Simulation summary

[DFT (LDA)] KLaZr₂O₆ in I-42m, tetragonal (remark: doubtful: it includes the strain energy of another functional's geometry): ΔH_f = -3.55 eV per atom
[SevenNet-0 (machine-learned potential)] AgAlTi₂O₆ in P4/mmm, tetragonal: ΔH_f = -2.01 eV per atom
[DFT (LDA)] HfMoCO in P3m1: ΔH_f = -1.21 eV per atom
[DFT-PBEsol] MgZnAs2O7 in C2/m, C2 order with 67% unlike pairs: ΔH_f = -1.65 eV per atom
[DFT (LDA)] CoNi₄Si₁₀ in R-3m, rhombohedral: ΔH_f = -0.51 eV per atom
[DFT-PBEsol] GeSe₂O₆ in P2₁/c, monoclinic (remark: doubtful: it includes the strain energy of another functional's geometry): ΔH_f = -1.08 eV per atom
[DFT-r2SCAN] WMoSSe₃ in P3m1, trigonal (remark: doubtful: it includes the strain energy of another functional's geometry): ΔH_f = -0.72 eV per atom
[DFT-PBEsol] YNbO₄ (yttrium niobate) in P-1, triclinic: ΔH_f = -3.26 eV per atom